DFT results

Co3Ga2Ge2 [Immm] by PET-OMat-S (machine-learned potential) -> bulk modulus 134 GPa